Simulation summary

Calculations on kesterite Cu2ZnSnSe4 (I-4) with HSE12 yield a calculated gap between filled and empty levels of 1.127 eV.
Calculations on the (10-11) face of rhombohedral Al4CuNi2 (#166) (10.4 Å film) with rev-vdW-DF2 yield a work function of 4.5 eV.
With r²SCAN, we obtain for the (101) face of tetragonal WNb4Ge3 (#140) (11.4 Å film) a work function of 4.1 eV.
With N12, we obtain for Zn substituting for Hg in MgCdHg2Te4 (I-42m) (1 in 8) (remark: doubtful: it includes the strain energy of another functional's geometry) a substitution energy of -0.5 eV.
With HSE, we obtain for rhodium incorporated on the palladium sublattice (Rh_Pd) in L12 Pd3Fe (1 in 24) (remark: doubtful) a net spin moment of the cell of 38.05 μB.
Calculations on Mg2Zn8Se8TeS (C2) with PET-OMAD-S (machine-learned potential) yield a bulk modulus of 58 GPa.
With r²SCAN, we obtain for the neutral thallium vacancy (V_Tl) in cubic PdTlF3 (#221) (40-atom cell, from the pure elements) a formation energy of 1.8 eV.
With HSE, we obtain for the (010) surface of RhNbO4 (P2/c) (11.4 Å film) an electron affinity of 5.4 eV.